Simulation summary

r2SCAN+SOC predicts that a (110) slab of Ti3Ir2Pt (P4/mmm, no. 123) (8.1-Å-thick slab) has a density of states within about 0.2 eV of the Fermi level of 0.964 states/eV per atom.
DFT (r2SCAN) predicts that Ta_Ti in HfTiSe3Te (P2_1/m, no. 11) (1 out of 4) has a density of states within about 0.4 eV of the Fermi level of 0.400 states/eV per atom.
DFT (r2SCAN) gives a neutral Zn vacancy (site 3 of 7) in CdZn7O8 (P3m1) (48-atom cell) a mean outward shift of the defect site's first shell of neighbours of 0.292 Å and a largest shift of a host atom of 0.358 Å.
DFT (r2SCAN) gives As_Ge (site 8 of 12) in SnGe6Si (P3m1, no. 156) (1 out of 36) a substitution energy of 0.2 eV.
DFT (r2SCAN) predicts that the (100) surface of Ti5Sn (Cmmm) (6.0 Å film) has a surface energy of 1.8 J/m2.
r2SCAN0 predicts that ZnVF5 (C2/c, no. 15) (remark: doubtful) has a calculated widest gap near the Fermi level of 4.958 eV.
DFT (r2SCAN) gives Cu4Cd2Ge2SeSTe6 (Cm, no. 8) an energy of formation of -0.3 eV/atom.
DFT (PBEsol) gives a (10-10) slab of CaNi2 (P6_3/mmc, no. 194) (4.3-Å-thick slab) a surface energy of 1.2 J/m2.